DFT results

HSE06 predicts that a molybdenum dopant on a cobalt site (Mo$_{Co}$) in delafossite PtCoO$_{2}$ (1/7 substitution) has a DOS within ~0.4 eV of E$_{F}$ of 0.092 states/eV per atom, a spin polarization near E$_{F}$ of 11.64 %, a total spin magnetic moment of the cell of 2.923 μB and a maximum local spin moment of 1.771 μB.

HSE06 predicts that Zn substituting for Mg in MgLaSn2 (space group I-42m) (1 in 8) has a DOS within ~0.4 eV of E$_{F}$ of 0.231 states/eV per atom.